According to r2SCAN+SOC, Pd5RuGeSi2(110) (space group Amm2) (3.5 Å thin film) (remark: doubtful: it includes the strain energy of another functional's geometry) has a surface energy of 1.56 J/m². At the r2SCAN meta-GGA level, the (110) surface of Hf2NbCN2 (space group I4mm) (11.2 Å film) shows a work function of 2.73 eV. At the HISS level, V2CS(11-20) (space group R-3m) (7.6 Å thin film) shows a theoretical band gap of 0.00 eV. According to r2SCAN+SOC, AuPtRh2Mg4 (space group R-3m) has a theoretical band gap of 0.00 eV. At the r2SCAN meta-GGA level, the neutral H interstitial in Ti2Si (space group P31m) (Si-rich limit, 27-atom supercell) shows a defect formation energy of -0.48 eV. At the optB86b-vdW level, Bi substituting for Ge (site 1 of 2) in Ag4CdGe2S7 (space group Cc) (1 in 4) shows a theoretical widest gap near the Fermi level of 0.818 eV and a theoretical gap between filled and empty levels of 0.000 eV. At the HSE06 hybrid DFT level, a neutral Pd vacancy (site 3 of 3) in La2Pd4As3P (space group P-4m2) (40-atom cell, from the pure elements) (remark: doubtful: it includes the strain energy of another functional's geometry) shows a defect formation energy of 1.95 eV. At the EAM (force field) level, Fe2Pd8Ag (space group C2/m) shows a lowest optical phonon at the zone centre (negative if imaginary) of 87.81 cm⁻¹. According to r2SCAN meta-GGA, a neutral In vacancy defect in Ga3InAsSb3 (space group Pmm2) (32-atom supercell, referenced to the pure elements) has a defect formation energy of 2.40 eV. At the DFT-LDA level, Al2Ga2NP3(11-20) (space group R3m) (3.7 Å thin film) shows a theoretical band gap of 2.26 eV. According to r2SCAN meta-GGA, a neutral Ga vacancy in Hf6RuGa2 (space group P-62m) (27-atom cell) has a density of states within about 0.4 eV of the Fermi level of 0.941 states/eV per atom. According to WC, the (100) surface of Cs4RhO4 (space group I4/m) (8.6 Å film) (remark: not the ground state) has a largest spin moment on one atom of 1.498 μB.